Relaxed structures from a DFT study of In substituting for Cu at the (112)[1-10] symmetric tilt grain boundary in θ-CuAl2

They can include metastable forms and reference structures, such as a clean host or a free molecule. Learned potentials proposed many of the starting structures, and made any amorphous part.

A periodic cell (92 Al, 45 Cu and 1 In atoms), relaxed in r2SCAN with the first 26 atoms held:
138
Lattice="8.4873 4.8752 0 0 9.7504 0 0 0 24.1337" pbc="T T T"
Cu 2.206 10.492 0.028
Al 5.259 6.214 0.235
Cu 5.397 8.657 0.212
Al 5.373 11.349 0.301
Al 1.018 3.475 0.866
Al 1.043 8.431 1.056
Cu 7.33 7.245 1.544
Cu 3.241 7.186 1.645
Cu 7.439 12.091 1.563
Cu 3.236 2.311 1.651
Al 3.938 4.649 1.85
Al 6.684 4.675 1.794
Al 3.839 9.618 1.832
Al 6.823 9.653 1.849
Cu 1.075 7.252 22.241
Cu 5.279 7.357 22.188
Al 4.603 9.841 22.171
Cu 5.276 12.266 22.185
Cu 1.073 2.346 22.286
Al 7.438 8.477 22.813
Al 7.352 13.242 23.09
Al 3.236 3.047 23.456
Al 3.141 7.976 23.458
Al 8.261 5.855 23.911
Al 8.46 10.733 23.936
Cu 2.489 5.522 24.067
Al 1.094 1.102 2.393
Al 1.139 5.874 2.378
Al 5.33 7.288 3.073
Al 5.352 12.122 3.063
Cu 7.468 6.034 3.726
Al 8.274 13.321 3.743
Al 2.43 3.53 3.807
Cu 3.24 6.004 3.796
Al 2.446 8.401 3.816
Al 8.269 8.418 3.759
Cu 3.23 10.889 3.817
Cu 7.509 10.923 3.781
Al 5.37 4.729 4.431
Al 5.369 9.606 4.438
Al 1.117 1.206 5.197
Al 1.134 6.088 5.202
Al 4.03 2.373 5.844
Cu 7.501 4.822 5.81
Al 6.731 7.255 5.828
Cu 7.5 9.69 5.829
Al 6.736 12.141 5.828
Cu 3.256 4.808 5.865
Al 4.029 7.248 5.863
Cu 3.256 9.681 5.871
Al 1.135 3.556 6.484
Al 1.145 8.437 6.51
Al 5.39 4.891 7.246
Al 5.385 9.723 7.254
Cu 3.265 3.604 7.925
Al 2.506 6.061 7.936
Al 8.306 6.073 7.884
Cu 7.515 8.486 7.894
Al 2.486 10.925 7.94
Al 8.312 10.947 7.888
Cu 7.537 13.364 7.891
Cu 3.262 8.489 7.952
Al 5.413 12.105 8.413
Al 5.386 7.23 8.544
Al 1.143 3.621 9.269
Al 1.148 8.681 9.339
Al 6.713 4.913 9.807
Al 6.728 9.786 9.846
Cu 3.229 2.375 10.018
Al 3.996 4.844 9.999
Cu 7.534 7.255 10.017
Cu 3.23 7.306 10.061
Al 3.972 9.756 10.055
Cu 7.62 12.174 10.052
Al 1.213 5.974 10.572
Al 1.2 1.293 10.954
Al 5.393 11.99 11.033
Al 5.414 7.173 11.254
Al 8.398 8.674 11.782
Al 8.331 13.743 11.869
Cu 5.694 4.734 12.043
Al 2.946 3.416 12.204
Cu 3.271 5.98 12.177
Cu 5.758 9.56 12.167
Al 3.046 8.443 12.268
Al 7.69 11.139 12.475
Al 7.362 6.341 13.104
Cu 0.988 2.634 13.617
Cu 0.965 7.53 13.649
In 5.316 12.244 13.625
Al 1.491 5.117 13.728
Cu 5.153 7.499 13.681
Al 1.551 10.007 13.765
Al 4.282 5.146 14.176
Al 4.202 9.851 14.163
Al 7.242 8.917 14.418
Al 7.411 13.799 14.567
Al 2.978 2.519 15.221
Al 3.061 7.385 15.197
Cu 0.924 3.804 15.808
Al 0.212 1.391 15.873
Cu 5.235 3.727 15.929
Al 6.039 6.244 15.928
Al 0.195 6.259 15.855
Cu 0.996 8.645 15.856
Cu 5.218 8.597 15.951
Al 6.059 11.035 16.093
Al 3.083 5.05 16.595
Al 3.099 9.923 16.638
Al 7.351 8.545 17.298
Al 7.357 13.414 17.344
Al 1.749 2.514 17.947
Cu 0.981 4.935 17.931
Cu 0.979 9.817 17.945
Cu 5.231 4.948 17.999
Al 1.741 7.379 17.957
Al 4.439 7.37 18.015
Al 4.437 12.262 18.012
Cu 5.218 9.796 18.052
Al 7.357 6.208 18.613
Al 7.363 11.062 18.643
Al 3.115 4.853 19.396
Al 3.103 9.732 19.413
Cu 0.99 1.252 20.029
Al 0.191 3.626 20.002
Cu 0.989 6.118 20.023
Al 0.203 8.508 20.028
Al 6.026 3.688 20.066
Cu 5.243 6.15 20.075
Al 6.025 8.56 20.089
Cu 5.243 11.023 20.096
Al 3.115 2.51 20.708
Al 3.118 7.386 20.701
Al 7.373 5.937 21.389
Al 7.385 10.925 21.419
Al 1.718 4.748 21.919
Al 1.746 9.657 21.935
Al 4.531 4.928 22.092

A slab (92 Al, 45 Cu and 1 In atoms), relaxed in r2SCAN with the first 26 atoms held:
138
Lattice="8.4873 4.8752 0 0 9.7504 0 0 0 36.73" pbc="T T F"
Al 4.653 9.861 16.33
Cu 5.326 12.283 16.344
Cu 1.134 2.365 16.442
Cu 1.128 7.278 16.404
Cu 5.34 7.372 16.353
Al 7.498 8.501 16.944
Al 7.402 13.268 17.236
Al 3.289 3.054 17.622
Al 3.202 7.982 17.62
Al 0.022 5.878 18.091
Al 8.321 5.877 18.073
Cu 2.542 5.522 18.235
Cu 2.274 10.495 18.33
Al 5.314 6.227 18.544
Cu 5.461 8.673 18.502
Al 5.428 11.358 18.605
Al 1.071 3.484 19.176
Al 1.094 8.432 19.334
Cu 7.394 7.242 19.864
Cu 7.496 12.094 19.878
Cu 3.29 2.313 19.969
Cu 3.291 7.186 19.957
Al 6.75 4.679 20.083
Al 3.899 9.619 20.14
Al 6.899 9.654 20.135
Al 3.986 4.658 20.159
Al 3.203 8.316 6.544
Al 3.198 3.481 6.975
Cu 3.196 6.043 7.178
Al 7.553 6.231 7.546
Al 7.32 11.102 7.538
Al 1.125 4.963 7.659
Al 5.256 4.969 7.693
Cu 1.131 7.436 7.792
Cu 5.267 7.443 7.807
Cu 1.135 2.539 7.921
Cu 5.261 12.295 7.932
Al 1.748 9.946 7.956
Al 4.639 9.95 7.977
Al 7.388 8.65 8.605
Al 7.489 13.518 8.595
Al 3.201 7.394 9.349
Al 3.203 2.401 9.47
Cu 1.092 3.791 10.004
Cu 5.311 3.796 10.026
Al 0.332 6.222 10.022
Al 6.062 6.239 10.047
Cu 1.066 8.616 10.01
Cu 5.323 8.627 10.041
Al 0.314 1.348 10.064
Al 6.084 11.109 10.081
Al 3.2 5.058 10.682
Al 3.193 9.833 10.711
Al 7.439 8.58 11.436
Al 7.437 13.453 11.436
Al 1.837 2.514 12.096
Cu 1.073 4.946 12.102
Cu 5.317 4.963 12.132
Al 1.84 7.389 12.088
Al 4.54 7.405 12.115
Cu 1.065 9.822 12.106
Cu 5.32 9.842 12.147
Al 4.558 12.286 12.121
Al 7.439 6.228 12.747
Al 7.44 11.101 12.753
Al 3.195 4.886 13.523
Al 3.19 9.728 13.52
Cu 1.067 1.269 14.181
Al 0.255 3.646 14.15
Al 6.1 3.706 14.211
Cu 1.057 6.145 14.174
Cu 5.324 6.172 14.215
Al 0.272 8.527 14.164
Al 6.085 8.587 14.226
Cu 5.314 11.038 14.231
Al 3.188 2.528 14.853
Al 3.191 7.406 14.861
Al 7.443 5.954 15.542
Al 7.452 10.949 15.56
Al 1.778 4.774 16.07
Al 1.817 9.681 16.085
Al 4.595 4.947 16.241
Al 1.145 1.102 20.71
Al 1.19 5.898 20.692
Al 5.375 7.29 21.384
Al 5.403 12.13 21.385
Cu 7.504 6.043 22.047
Al 2.474 3.543 22.146
Cu 3.281 6.013 22.138
Al 2.502 8.413 22.139
Al 8.31 8.425 22.085
Cu 7.553 10.93 22.09
Al 8.319 13.331 22.062
Cu 3.275 10.899 22.154
Al 5.402 9.609 22.729
Al 5.389 4.746 22.772
Al 1.145 1.236 23.535
Al 1.17 6.092 23.543
Cu 7.513 4.839 24.125
Cu 7.543 9.704 24.146
Al 6.731 12.139 24.142
Al 4.002 2.39 24.247
Cu 3.281 4.824 24.234
Al 6.738 7.27 24.161
Cu 3.256 9.688 24.231
Al 4.027 7.263 24.267
Al 1.149 8.448 24.807
Al 1.184 3.579 24.903
Al 5.382 9.765 25.469
Al 5.395 4.948 25.622
Al 8.293 6.1 26.205
Cu 7.564 8.476 26.219
Al 8.392 10.987 26.217
Cu 7.462 13.356 26.185
Al 2.507 10.935 26.341
Cu 3.279 3.635 26.355
Al 2.604 6.096 26.402
Cu 3.306 8.505 26.397
Al 5.352 12.167 26.952
Al 5.378 7.244 27.08
Al 1.085 8.475 27.488
Al 1.121 3.702 27.798
Al 6.483 9.89 27.813
Al 6.881 4.902 28.183
Cu 7.473 12.16 28.436
Cu 3.236 2.362 28.488
Cu 7.43 7.436 28.538
Al 3.737 4.775 28.566
Al 3.386 9.698 28.746
Al 0.988 1.197 28.812
Cu 3.344 7.262 28.764
Al 1.16 6.091 29.005
Cu 5.427 8.683 29.626
Al 5.323 11.312 29.759
Al 5.471 6.306 29.93
Al 0.909 8.544 30.119
Al 7.659 9.618 30.154
In 6.567 3.825 30.866

A slab (92 Al, 45 Cu and 1 In atoms), relaxed in r2SCAN with the first 26 atoms held:
138
Lattice="8.4873 4.8752 0 0 9.7504 0 0 0 36.73" pbc="T T F"
Al 4.653 9.861 16.33
Cu 5.326 12.283 16.344
Cu 1.134 2.365 16.442
Cu 1.128 7.278 16.404
Cu 5.34 7.372 16.353
Al 7.498 8.501 16.944
Al 7.402 13.268 17.236
Al 3.289 3.054 17.622
Al 3.202 7.982 17.62
Al 0.022 5.878 18.091
Al 8.321 5.877 18.073
Cu 2.542 5.522 18.235
Cu 2.274 10.495 18.33
Al 5.314 6.227 18.544
Cu 5.461 8.673 18.502
Al 5.428 11.358 18.605
Al 1.071 3.484 19.176
Al 1.094 8.432 19.334
Cu 7.394 7.242 19.864
Cu 7.496 12.094 19.878
Cu 3.29 2.313 19.969
Cu 3.291 7.186 19.957
Al 6.75 4.679 20.083
Al 3.899 9.619 20.14
Al 6.899 9.654 20.135
Al 3.986 4.658 20.159
In 3.22 5.666 5.5
Al 3.199 3.124 6.634
Al 3.192 8.119 6.698
Al 7.439 6.215 7.571
Al 7.424 11.087 7.571
Cu 1.109 2.567 7.877
Cu 1.105 7.427 7.871
Cu 5.28 7.438 7.889
Al 1.653 9.934 7.876
Al 4.7 9.943 7.917
Cu 5.279 12.322 7.891
Al 1.72 5.029 7.996
Al 4.663 5.035 8.02
Al 7.433 8.686 8.577
Al 7.436 13.558 8.572
Al 3.197 2.489 9.367
Al 3.195 7.339 9.373
Al 0.318 1.342 10.04
Cu 1.063 3.751 10.04
Al 0.31 6.222 10.048
Cu 1.07 8.636 10.014
Cu 5.315 8.647 10.048
Cu 5.329 3.759 10.059
Al 6.08 6.238 10.069
Al 6.073 11.104 10.061
Al 3.193 5.021 10.691
Al 3.191 9.891 10.666
Al 7.43 8.587 11.436
Al 7.441 13.46 11.437
Al 1.846 2.508 12.095
Cu 1.071 4.949 12.118
Cu 5.313 4.965 12.145
Al 1.83 7.388 12.088
Al 4.548 7.404 12.116
Cu 1.072 9.826 12.101
Cu 5.311 9.846 12.145
Al 4.543 12.281 12.121
Al 7.439 6.232 12.752
Al 7.436 11.104 12.76
Al 3.194 4.873 13.536
Al 3.188 9.748 13.515
Cu 1.063 1.268 14.181
Al 0.258 3.647 14.154
Al 6.095 3.708 14.214
Cu 1.06 6.152 14.181
Cu 5.32 6.178 14.218
Al 0.27 8.532 14.167
Al 6.086 8.591 14.229
Cu 5.314 11.037 14.229
Al 3.186 2.524 14.862
Al 3.191 7.411 14.851
Al 7.442 5.95 15.544
Al 7.45 10.951 15.562
Al 1.784 4.774 16.072
Al 1.819 9.682 16.083
Al 4.593 4.947 16.243
Al 1.143 1.105 20.708
Al 1.187 5.894 20.692
Al 5.376 7.289 21.396
Al 5.403 12.124 21.386
Cu 7.509 6.038 22.042
Al 2.466 3.541 22.134
Cu 3.275 6.015 22.137
Al 2.489 8.415 22.136
Al 8.304 8.423 22.086
Cu 7.553 10.929 22.09
Al 8.313 13.327 22.067
Cu 3.271 10.902 22.158
Al 5.394 4.733 22.74
Al 5.398 9.607 22.74
Al 1.135 1.228 23.539
Al 1.155 6.107 23.552
Cu 7.524 4.834 24.132
Al 6.742 7.261 24.149
Cu 7.527 9.705 24.148
Al 6.742 12.14 24.149
Cu 3.245 4.809 24.216
Al 4.002 7.266 24.25
Cu 3.245 9.689 24.22
Al 4.004 2.392 24.256
Al 1.145 3.568 24.906
Al 1.147 8.448 24.906
Al 5.36 4.917 25.487
Al 5.36 9.792 25.486
Al 8.35 6.104 26.234
Cu 7.503 8.459 26.218
Al 8.347 10.98 26.243
Cu 7.504 13.339 26.209
Al 2.527 6.092 26.348
Cu 3.229 3.636 26.358
Cu 3.235 8.512 26.358
Al 2.532 10.966 26.354
Al 5.31 7.29 26.989
Al 5.309 12.172 26.992
Al 1.041 3.641 27.781
Al 6.481 5.001 27.849
Al 1.04 8.516 27.776
Al 6.468 9.875 27.849
Cu 7.356 7.355 28.54
Cu 7.357 12.226 28.537
Cu 3.258 2.386 28.594
Al 3.437 4.826 28.606
Cu 3.259 7.261 28.589
Al 3.43 9.7 28.617
Al 1.004 1.215 28.952
Al 1.008 6.092 28.951
Cu 5.365 3.723 29.607
Cu 5.362 8.599 29.611
Al 5.342 6.227 29.931
Al 5.337 11.104 29.937
Al 7.64 4.578 30.192
Al 7.636 9.471 30.192

A slab (92 Al, 45 Cu and 1 In atoms), relaxed in r2SCAN with the first 26 atoms held:
138
Lattice="8.4873 4.8752 0 0 9.7504 0 0 0 36.73" pbc="T T F"
Al 4.653 9.861 16.33
Cu 5.326 12.283 16.344
Cu 1.134 2.365 16.442
Cu 1.128 7.278 16.404
Cu 5.34 7.372 16.353
Al 7.498 8.501 16.944
Al 7.402 13.268 17.236
Al 3.289 3.054 17.622
Al 3.202 7.982 17.62
Al 0.022 5.878 18.091
Al 8.321 5.877 18.073
Cu 2.542 5.522 18.235
Cu 2.274 10.495 18.33
Al 5.314 6.227 18.544
Cu 5.461 8.673 18.502
Al 5.428 11.358 18.605
Al 1.071 3.484 19.176
Al 1.094 8.432 19.334
Cu 7.394 7.242 19.864
Cu 7.496 12.094 19.878
Cu 3.29 2.313 19.969
Cu 3.291 7.186 19.957
Al 6.75 4.679 20.083
Al 3.899 9.619 20.14
Al 6.899 9.654 20.135
Al 3.986 4.658 20.159
Al 3.207 8.316 6.541
Al 3.202 3.483 6.977
Cu 3.2 6.043 7.178
Al 7.557 6.231 7.542
Al 7.324 11.102 7.537
Al 1.128 4.963 7.655
Al 5.26 4.97 7.692
Cu 1.135 7.436 7.79
Cu 5.272 7.444 7.804
Cu 1.139 2.539 7.92
Cu 5.265 12.295 7.931
Al 1.753 9.946 7.954
Al 4.643 9.949 7.976
Al 7.393 8.649 8.603
Al 7.493 13.519 8.595
Al 3.206 7.395 9.347
Al 3.206 2.4 9.47
Cu 1.096 3.791 10.003
Cu 5.314 3.796 10.025
Al 0.337 6.222 10.02
Al 6.067 6.238 10.046
Cu 1.07 8.616 10.008
Cu 5.328 8.627 10.041
Al 0.319 1.348 10.061
Al 6.087 11.109 10.08
Al 3.203 5.059 10.681
Al 3.197 9.832 10.71
Al 7.442 8.58 11.435
Al 7.44 13.453 11.434
Al 1.841 2.515 12.096
Cu 1.076 4.947 12.101
Cu 5.319 4.962 12.13
Al 1.844 7.39 12.087
Al 4.542 7.405 12.112
Cu 1.067 9.822 12.104
Cu 5.323 9.842 12.146
Al 4.56 12.285 12.119
Al 7.441 6.228 12.747
Al 7.441 11.101 12.753
Al 3.197 4.885 13.523
Al 3.192 9.728 13.518
Al 0.258 3.646 14.149
Cu 1.068 1.269 14.18
Al 6.099 3.705 14.211
Cu 1.06 6.146 14.174
Cu 5.326 6.173 14.213
Al 0.273 8.528 14.163
Al 6.087 8.587 14.226
Cu 5.316 11.038 14.23
Al 3.189 2.528 14.852
Al 3.192 7.407 14.862
Al 7.444 5.951 15.543
Al 7.453 10.95 15.558
Al 1.779 4.775 16.071
Al 1.817 9.682 16.084
Al 4.595 4.947 16.239
Al 1.151 1.101 20.706
Al 1.193 5.894 20.695
Al 5.379 7.295 21.395
Al 5.401 12.129 21.379
Cu 7.517 6.043 22.035
Al 2.478 3.546 22.142
Cu 3.291 6.019 22.139
Al 2.499 8.416 22.145
Al 8.312 8.431 22.084
Cu 7.554 10.937 22.086
Al 8.322 13.333 22.067
Cu 3.279 10.903 22.162
Al 5.403 4.736 22.75
Al 5.403 9.616 22.765
Al 1.151 1.232 23.534
Al 1.169 6.121 23.534
Cu 7.532 4.837 24.12
Al 6.744 7.273 24.148
Cu 7.529 9.715 24.134
Cu 3.277 4.82 24.223
Cu 3.284 9.691 24.229
Al 6.746 12.145 24.157
Al 4.03 2.402 24.25
Al 4.031 7.267 24.265
Al 1.164 3.596 24.883
Al 1.162 8.459 24.907
Al 5.408 4.938 25.545
Al 5.406 9.805 25.588
Al 8.37 6.14 26.133
Cu 7.505 8.481 26.211
Al 8.322 10.98 26.206
Cu 7.512 13.343 26.211
Al 2.523 6.093 26.336
Al 2.577 10.968 26.317
Cu 3.27 3.659 26.371
Cu 3.256 8.505 26.363
Al 5.376 12.163 27.023
Al 5.399 7.357 27.095
Al 0.993 3.599 27.7
Al 1.011 8.423 27.762
Al 6.704 5.071 27.928
Al 6.723 9.816 28.049
Cu 3.199 2.357 28.531
Cu 3.207 7.233 28.563
Al 3.248 9.664 28.64
Al 3.211 4.795 28.669
Cu 7.32 12.272 28.679
Al 0.854 1.161 28.789
Al 0.877 6.026 28.971
Cu 5.243 3.735 29.464
Cu 5.255 8.604 29.575
Al 5.137 6.184 29.817
Al 5.099 11.12 29.865
Al 7.429 4.577 30.408
In 7.601 7.457 30.482
Al 7.37 10.195 30.68

A slab (92 Al, 45 Cu and 1 In atoms), relaxed in r2SCAN with the first 26 atoms held:
138
Lattice="8.4873 4.8752 0 0 9.7504 0 0 0 36.73" pbc="T T F"
Al 4.653 9.861 16.33
Cu 5.326 12.283 16.344
Cu 1.134 2.365 16.442
Cu 1.128 7.278 16.404
Cu 5.34 7.372 16.353
Al 7.498 8.501 16.944
Al 7.402 13.268 17.236
Al 3.289 3.054 17.622
Al 3.202 7.982 17.62
Al 0.022 5.878 18.091
Al 8.321 5.877 18.073
Cu 2.542 5.522 18.235
Cu 2.274 10.495 18.33
Al 5.314 6.227 18.544
Cu 5.461 8.673 18.502
Al 5.428 11.358 18.605
Al 1.071 3.484 19.176
Al 1.094 8.432 19.334
Cu 7.394 7.242 19.864
Cu 7.496 12.094 19.878
Cu 3.29 2.313 19.969
Cu 3.291 7.186 19.957
Al 6.75 4.679 20.083
Al 3.899 9.619 20.14
Al 6.899 9.654 20.135
Al 3.986 4.658 20.159
In 7.654 13.499 5.801
Al 3.214 8.31 6.51
Al 3.175 3.479 6.962
Cu 3.185 6.042 7.167
Al 7.566 6.204 7.455
Al 7.314 11.099 7.492
Al 1.123 4.965 7.665
Al 5.243 4.956 7.675
Cu 1.102 7.468 7.745
Cu 5.275 7.421 7.789
Cu 1.126 2.528 7.913
Cu 5.259 12.297 7.901
Al 1.762 9.935 7.968
Al 4.634 9.942 7.962
Al 7.385 8.625 8.559
Al 7.474 13.514 8.763
Al 3.192 7.404 9.317
Al 3.201 2.4 9.456
Al 0.315 1.332 10.05
Cu 1.086 3.791 9.989
Cu 5.285 3.786 10.037
Al 0.336 6.232 10.014
Al 6.063 6.217 10.021
Cu 1.092 8.61 10.041
Cu 5.333 8.619 10.016
Al 6.077 11.111 10.066
Al 3.195 5.071 10.669
Al 3.202 9.834 10.708
Al 7.441 8.575 11.413
Al 7.437 13.454 11.483
Al 1.828 2.514 12.088
Cu 1.074 4.944 12.093
Cu 5.313 4.965 12.134
Al 1.853 7.388 12.102
Al 4.554 7.401 12.101
Cu 1.071 9.825 12.118
Cu 5.322 9.833 12.135
Al 4.55 12.281 12.124
Al 7.44 6.234 12.741
Al 7.439 11.085 12.744
Al 3.194 4.886 13.521
Al 3.195 9.729 13.521
Al 0.254 3.646 14.149
Cu 1.069 1.272 14.185
Al 6.096 3.706 14.216
Cu 1.055 6.142 14.171
Cu 5.324 6.173 14.215
Al 0.273 8.527 14.176
Al 6.086 8.586 14.225
Cu 5.317 11.035 14.224
Al 3.191 2.528 14.852
Al 3.191 7.403 14.862
Al 7.443 5.958 15.54
Al 7.45 10.951 15.56
Al 1.782 4.775 16.068
Al 1.819 9.681 16.086
Al 4.597 4.947 16.245
Al 1.14 1.103 20.706
Al 1.181 5.896 20.692
Al 5.379 7.287 21.391
Al 5.402 12.137 21.391
Al 2.465 3.544 22.129
Cu 3.275 6.019 22.118
Cu 7.509 6.036 22.054
Al 2.488 8.415 22.136
Al 8.299 8.425 22.087
Cu 7.548 10.935 22.093
Al 8.313 13.331 22.077
Cu 3.27 10.902 22.155
Al 5.397 9.61 22.732
Al 5.401 4.745 22.78
Al 1.137 1.226 23.539
Al 1.163 6.112 23.545
Cu 7.527 9.712 24.145
Al 4.034 2.395 24.226
Cu 3.275 4.82 24.187
Cu 7.529 4.826 24.155
Al 4.019 7.263 24.237
Al 6.728 7.26 24.151
Cu 3.241 9.685 24.219
Al 6.765 12.146 24.184
Al 1.16 3.59 24.878
Al 1.143 8.44 24.919
Al 5.361 9.772 25.477
Al 5.405 4.916 25.608
Al 8.292 6.116 26.21
Cu 7.505 8.465 26.204
Cu 3.266 3.639 26.302
Al 2.533 6.098 26.283
Al 2.522 10.981 26.301
Al 8.336 10.976 26.254
Cu 7.502 13.369 26.278
Cu 3.255 8.506 26.357
Al 5.344 12.174 26.944
Al 5.365 7.213 27.022
Al 1.066 3.699 27.714
Al 1.096 8.457 27.799
Al 6.434 9.851 27.847
Al 7.144 4.887 28.359
Cu 3.328 2.409 28.535
Al 3.435 4.838 28.493
Cu 7.417 7.388 28.549
Cu 7.336 12.111 28.517
Cu 3.298 7.253 28.568
Al 3.495 9.711 28.584
Al 1.089 1.239 28.743
Al 1.053 6.083 28.982
Cu 5.391 8.558 29.625
Al 5.327 6.225 29.84
Al 5.341 3.634 29.863
Al 5.409 10.92 30.103
Al 7.717 9.413 30.152

A slab (92 Al and 46 Cu atoms), relaxed in r2SCAN with the first 26 atoms held:
138
Lattice="8.4873 4.8752 0 0 9.7504 0 0 0 36.73" pbc="T T F"
Al 4.653 9.861 16.33
Cu 5.326 12.283 16.344
Cu 1.134 2.365 16.442
Cu 1.128 7.278 16.404
Cu 5.34 7.372 16.353
Al 7.498 8.501 16.944
Al 7.402 13.268 17.236
Al 3.289 3.054 17.622
Al 3.202 7.982 17.62
Al 0.022 5.878 18.091
Al 8.321 5.877 18.073
Cu 2.542 5.522 18.235
Cu 2.274 10.495 18.33
Al 5.314 6.227 18.544
Cu 5.461 8.673 18.502
Al 5.428 11.358 18.605
Al 1.071 3.484 19.176
Al 1.094 8.432 19.334
Cu 7.394 7.242 19.864
Cu 7.496 12.094 19.878
Cu 3.29 2.313 19.969
Cu 3.291 7.186 19.957
Al 6.75 4.679 20.083
Al 3.899 9.619 20.14
Al 6.899 9.654 20.135
Al 3.986 4.658 20.159
Al 3.203 8.305 6.515
Cu 7.434 13.549 6.678
Al 3.167 3.505 6.986
Cu 3.198 6.042 7.195
Al 7.593 6.202 7.411
Al 5.313 4.95 7.493
Al 7.326 11.139 7.481
Al 1.116 4.987 7.679
Cu 1.072 7.492 7.716
Cu 5.268 7.42 7.776
Cu 1.123 2.541 7.912
Al 1.687 9.929 7.903
Cu 5.264 12.31 7.867
Al 4.613 9.956 7.957
Al 7.375 8.632 8.529
Al 7.455 13.52 8.955
Al 3.178 7.42 9.312
Al 3.189 2.394 9.447
Al 0.308 1.339 10.045
Cu 1.071 3.793 9.986
Cu 5.247 3.791 10.013
Al 0.325 6.241 10.023
Al 6.044 6.212 9.968
Cu 1.106 8.618 10.045
Cu 5.327 8.621 10
Al 6.066 11.114 10.052
Al 3.174 5.083 10.657
Al 3.206 9.842 10.705
Al 7.433 8.569 11.395
Al 7.431 13.443 11.575
Al 1.824 2.518 12.086
Cu 1.068 4.945 12.09
Cu 5.306 4.97 12.11
Al 1.858 7.388 12.104
Al 4.556 7.403 12.088
Cu 1.072 9.831 12.118
Cu 5.322 9.833 12.126
Al 4.542 12.278 12.116
Al 7.436 6.243 12.738
Al 7.435 11.063 12.755
Al 3.191 4.889 13.513
Al 3.197 9.728 13.518
Al 0.252 3.647 14.15
Cu 1.07 1.276 14.184
Al 6.09 3.707 14.21
Cu 1.057 6.141 14.172
Cu 5.318 6.174 14.205
Al 0.272 8.527 14.182
Al 6.08 8.586 14.222
Cu 5.31 11.034 14.224
Al 3.19 2.532 14.849
Al 3.191 7.405 14.861
Al 7.439 5.952 15.535
Al 7.448 10.954 15.558
Al 1.779 4.774 16.07
Al 1.82 9.682 16.086
Al 4.595 4.948 16.241
Al 1.141 1.101 20.707
Al 1.181 5.897 20.692
Al 5.379 7.287 21.39
Al 5.401 12.137 21.391
Al 2.464 3.543 22.129
Cu 3.274 6.019 22.119
Cu 7.508 6.036 22.054
Al 2.487 8.415 22.137
Al 8.297 8.426 22.089
Cu 7.547 10.935 22.094
Al 8.313 13.331 22.077
Cu 3.269 10.902 22.156
Al 5.397 9.609 22.732
Al 5.4 4.745 22.78
Al 1.136 1.225 23.539
Al 1.161 6.113 23.546
Cu 7.526 9.713 24.148
Al 4.032 2.395 24.227
Cu 3.273 4.82 24.188
Cu 7.528 4.826 24.155
Al 4.018 7.263 24.238
Al 6.727 7.26 24.153
Cu 3.241 9.685 24.22
Al 6.765 12.146 24.185
Al 1.157 3.59 24.88
Al 1.141 8.441 24.921
Al 5.36 9.772 25.479
Al 5.403 4.915 25.608
Al 8.29 6.116 26.212
Cu 7.503 8.466 26.206
Cu 3.264 3.64 26.304
Al 2.531 6.099 26.285
Al 2.52 10.981 26.302
Al 8.334 10.975 26.257
Cu 7.5 13.37 26.279
Cu 3.254 8.506 26.358
Al 5.342 12.173 26.945
Al 5.364 7.213 27.021
Al 1.062 3.698 27.718
Al 1.095 8.456 27.799
Al 6.433 9.849 27.851
Al 7.146 4.884 28.363
Cu 3.325 2.408 28.535
Al 3.429 4.837 28.497
Cu 7.334 12.11 28.519
Cu 3.297 7.253 28.569
Cu 7.414 7.386 28.551
Al 3.497 9.711 28.586
Al 1.089 1.237 28.744
Al 1.051 6.083 28.985
Cu 5.391 8.556 29.63
Al 5.325 6.223 29.836
Al 5.337 3.629 29.859
Al 5.412 10.917 30.111
Al 7.718 9.41 30.155
